Calculated properties

free-standing (101) slab of tetragonal (P42/nmc) HfO2 with 6 cation layers, indexed on a 3.6 × 3.6 × 5.2 Å cell, bare, doped with 1 Zr for Hf per 45 Å² cell, dopants in the outermost cation layer by PBEsol on r²SCAN+rVV10 geometries (remark: not checked against measurements; the doped film is only metastable) => solution energy (taking up monoclinic ZrO2 and giving off monoclinic HfO2) -0.145 eV per Zr, change on doping in the vacuum-level step (face near the dopants minus far face) -0.03 eV